HSE06 run on YbFe4Ge2(100) surface [P42/mnm], 3.5 Å film finished: magnetic moment = 1.53 μ_B/atom